Simulation summary

Crystal & Case & Theory & Remark & Segregation energy from the film's middle (negative if favorable) [eV per N] \\
\hline
freestanding (111)-oriented Hf$_{0.5}$Zr$_{0.5}$O$_2$ thin film 6 cation layers thick, cut from the ferroelectric orthorhombic Pca2_1 phase & polar axis c, Hf and Zr in alternate planes, with 1 × (OH⁻ added on the positive face and H⁺ added on the negative face), doped with 2 N for O and 1 O vacancy per 45 Å² cell, dopants in the outermost cation layer at the polarization's negative face & r2SCAN on r2SCAN+rVV10 geometries & the same calculation in r2SCAN+rVV10 missed its lab check; includes a lasting rearrangement of the host & -0.767 \\
a free-standing (111) film of 6 cation layers cut from polar orthorhombic (Pca21) ZrO2 & polar axis c, with 1 × (OH⁻ added on the positive face and H⁺ added on the negative face), doped with 2 N for O and 1 O vacancy per 46 Å² cell, dopants in the outermost cation layer at the polarization's negative face & one-shot HSE06 on r2SCAN+rVV10 orbitals and geometries & the same calculation in r2SCAN+rVV10 missed its lab check; includes a lasting rearrangement of the host; the doped film is only metastable with the dopants in the middle & -0.621 \\